SmGdO2S in No. 156 by r2SCAN => net moment without the 4f moments of Sm 0.00 μB per formula unit
Rb4Ce3SmS8 in No. 166 by r2SCAN+rVV10 => net moment without the 4f moments of Sm 1 μB per formula unit, magnetisation without the 4f moments of Sm 0.025 T
SmYbSe3 in No. 63 by r2SCAN+rVV10 => net moment without the 4f moments of Sm 0.00 μB per formula unit
Li2CeSmSe4 in No. 10 by r2SCAN => net moment without the 4f moments of Sm 0.00 μB per formula unit